Computed values

HfZrN2 [C2/m], +1% biaxial strain in the (001) plane; SCAN; density of states within about 0.4 eV of the Fermi level: 0.307 states/eV per atom
monoclinic Pt<sub>3</sub>NiZr<sub>4</sub>Ge<sub>4</sub> [#6], +3% uniaxial strain along [010], other dimensions held; DFT-r2SCAN; density of states within about 0.4 eV of the Fermi level: 0.326 states/eV per atom; energy relative to the unstrained cell: 11.85 meV/atom; uniaxial stress, positive in tension: 7.517 GPa
trigonal Bi<sub>4</sub>GaSe<sub>7</sub> [#164]; vdW-DF3-opt1; density of states within about 0.4 eV of the Fermi level: 0.235 states/eV per atom
SrCaPt6Al4 [P6/mmm], on the lattice of SrCaPt6Ga4; HISS (remark: doubtful); density of states within about 0.4 eV of the Fermi level: 0.194 states/eV per atom
triclinic Mo<sub>2</sub>Sc<sub>2</sub>BC<sub>2</sub> [#1]; HSE03; density of states within about 0.4 eV of the Fermi level: 0.382 states/eV per atom
orthorhombic Cd<sub>5</sub>Ru<sub>6</sub>P [#71], at 20 GPa; BEEF-vdW; density of states within about 0.4 eV of the Fermi level: 1.036 states/eV per atom; spin polarisation near the Fermi level: -4.19 %; largest spin moment on one atom: 0.434 μB
monoclinic Nb<sub>3</sub>TaAs<sub>4</sub>Se<sub>4</sub> [#5], at 5 GPa; DFT-PBEsol; density of states within about 0.4 eV of the Fermi level: 0.629 states/eV per atom
monoclinic Sn<sub>8</sub>PdAgNi<sub>4</sub> [#12], -2% biaxial strain in the (001) plane; DFT (LDA); density of states within about 0.4 eV of the Fermi level: 0.365 states/eV per atom
trigonal W<sub>3</sub>NbS<sub>3</sub>Se<sub>5</sub> [#156], +2% biaxial strain in the (0001) plane; HSE06+D3(BJ); density of states within about 0.4 eV of the Fermi level: 0.201 states/eV per atom
orthorhombic Cu<sub>3</sub>W [#71]; DFT-HSE06; density of states within about 0.4 eV of the Fermi level: 0.429 states/eV per atom
trigonal NbGe<sub>7</sub>C<sub>8</sub> [#156]; revTPSS (remark: doubtful: the average over energy may be far from the value at the Fermi level itself, and can even change the other way); density of states within about 0.4 eV of the Fermi level: 0.125 states/eV per atom
trigonal ZrCr<sub>4</sub>Se<sub>8</sub> [#164], +1.5% biaxial strain in the (0001) plane; DFT-PBEsol; density of states within about 0.4 eV of the Fermi level: 0.416 states/eV per atom; spin polarisation near the Fermi level: 55.99 %; largest spin moment on one atom: 2.780 μB; energy relative to the unstrained cell: 3.094 meV/atom; mean in-plane stress, positive in tension: 1.785 GPa
tetragonal Zn<sub>2</sub>IrSc<sub>3</sub> [#139]; BEEF-vdW; density of states within about 0.4 eV of the Fermi level: 0.622 states/eV per atom
tetragonal WTiSi<sub>4</sub> [#129]; DFT-HSE06; density of states within about 0.4 eV of the Fermi level: 0.263 states/eV per atom
Cd2Pb2SbPAs2 [P1], on the lattice of Mg2Pb2SbPAs2; DFT-PBEsol; density of states within about 0.4 eV of the Fermi level: 0.158 states/eV per atom
MgCdY6Si4 [P4/mmm], on the lattice of MgCdY6Al4; DFT (LDA); density of states within about 0.4 eV of the Fermi level: 0.876 states/eV per atom
tetragonal Pd<sub>5</sub>VTe [#123], -1.5% uniaxial strain along [001]; DFT-PBEsol; density of states within about 0.4 eV of the Fermi level: 0.909 states/eV per atom; largest spin moment on one atom: 1.592 μB; energy relative to the unstrained cell: 1.199 meV/atom; uniaxial stress, positive in tension: -1.369 GPa
rhombohedral Cu<sub>3</sub>SrBa<sub>2</sub>As<sub>3</sub> [#155], R32 order with 58% unlike pairs; TM; density of states within about 0.4 eV of the Fermi level: 0.290 states/eV per atom
Mn23C6 [Fm-3m], at 4.5 GPa; DFT-PBEsol (remark: doubtful); density of states within about 0.4 eV of the Fermi level: 1.128 states/eV per atom; spin polarisation near the Fermi level: 5.78 %; largest spin moment on one atom: 1.599 μB
monoclinic SnPdSe<sub>4</sub> [#14]; DFT-r2SCAN; density of states within about 0.4 eV of the Fermi level: 0.371 states/eV per atom
monoclinic Ga<sub>6</sub>Pt<sub>2</sub>Mo<sub>2</sub>Nb [#8], on the lattice of NbMo2Pt2Al6; DFT-HSE06 (remark: doubtful: this method may have relaxed the cell to another structure than the given one); density of states within about 0.4 eV of the Fermi level: 0.423 states/eV per atom
orthorhombic In<sub>5</sub>La<sub>4</sub>Se<sub>13</sub> [#55], on the lattice of La4In5S13; DFT-PBEsol; density of states within about 0.4 eV of the Fermi level: 0.156 states/eV per atom; shear modulus (Hill average): 20.70 GPa; Young's modulus (Hill average): 58.24 GPa; Poisson's ratio (Hill average): 0.406; longitudinal speed of sound in a polycrystal: 4.311 km/s; transverse speed of sound in a polycrystal: 1.711 km/s
trigonal Sn<sub>3</sub>TaSe<sub>8</sub> [#164], on the lattice of TaSn3S8; DFT (LDA); density of states within about 0.4 eV of the Fermi level: 0.207 states/eV per atom
AuCu3-type Al<sub>3</sub>Pu, +4.5% biaxial strain in the (001) plane, other dimensions held; vdW-DF-cx+SOC; density of states within about 0.4 eV of the Fermi level: 1.194 states/eV per atom; largest spin moment on one atom: 4.704 μB; largest orbital moment on one atom, in size: 2.052 μB
ZrMoSi2C4 [P3m1]; DFT-r2SCAN; density of states within about 0.4 eV of the Fermi level: 0.300 states/eV per atom
monoclinic Y<sub>2</sub>CaSrO<sub>8</sub> [#8]; SG4; density of states within about 0.4 eV of the Fermi level: 0.946 states/eV per atom
monoclinic W<sub>4</sub>Ge<sub>3</sub>Si<sub>5</sub> [#8], +2.4% biaxial strain in the (010) plane; DFT-PBEsol; density of states within about 0.4 eV of the Fermi level: 0.209 states/eV per atom; energy relative to the unstrained cell: 25.24 meV/atom; mean in-plane stress, positive in tension: 11.29 GPa
orthorhombic Al<sub>10</sub>IrCu [#47], +2.25% shear strain between [010] and [001]; DFT-PBEsol; density of states within about 0.4 eV of the Fermi level: 0.339 states/eV per atom; energy relative to the unstrained cell: 0.779 meV/atom; shear stress: 0.710 GPa
rhombohedral Nb<sub>2</sub>Ta<sub>3</sub>V<sub>2</sub>C<sub>7</sub> [#160], +2.4% uniaxial strain along [0001]; DFT-r2SCAN; density of states within about 0.4 eV of the Fermi level: 0.401 states/eV per atom; energy relative to the unstrained cell: 8.578 meV/atom; uniaxial stress, positive in tension: 10.68 GPa
hexagonal Sn<sub>2</sub>AuNi<sub>3</sub> [#194], +0.75% biaxial strain in the (0001) plane; DFT-PBEsol; density of states within about 0.4 eV of the Fermi level: 0.536 states/eV per atom; energy relative to the unstrained cell: 1.598 meV/atom; mean in-plane stress, positive in tension: 2.124 GPa
tetragonal GaIn<sub>5</sub>Te<sub>8</sub> [#82]; OFR2; density of states within about 0.4 eV of the Fermi level: 0.305 states/eV per atom
monoclinic Pd<sub>8</sub>Si<sub>2</sub>Bi [#12]; vdW-DF3-opt2; density of states within about 0.4 eV of the Fermi level: 0.401 states/eV per atom